Simulation summary

Formula  Space group  System  Method  Remark  Result
GeSnS2Te2  C2/m  -  rev-vdW-DF2  -  average volume per atom 25.6 Å³ per atom
Ti4Mo2CoNi  I4/mmm  -  DFT-PBEsol  -  speed of sound (longitudinal, polycrystalline) 5.859 km s⁻¹; transverse wave speed cT in a polycrystalline solid 2.688 km s⁻¹; Debye temperature (elastic) 373.1 K
Sc2TiSnN  P4/mmm  -  DFT-PBEsol  -  density of states within about 0.4 eV of the Fermi energy 0.793 states/eV per atom
BaCuN  P-1  -  vdW-DF2  -  calculated E_gap (HOMO-LUMO) 0.000 eV
BaPbSr2Hf2S8  Amm2  -  DFT-r2SCAN  -  formation energy -1.88 eV/atom
Co2Pd2Ni  I4mm  -  PBEsol+DMFT  -  largest long-lived d-shell local moment in the paramagnetic state 1.475 μ_B; maximum equal-time d-shell moment 1.856 μ_B; mass enhancement m*/m 3.516
Sc4C2Bi  R-3m  W incorporated on the Sc sublattice (site 2 of 2), 6.25% W-doped  DFT-HSE06  -  density of states within about 0.4 eV of the Fermi energy 0.457 states/eV per atom
Ta2NbRu (110) surface  Fm-3m  d_slab = 6.8 Å  DFT-HSE06  doubtful: it includes the strain energy of another functional's geometry  surface energy σ 2.85 J/m2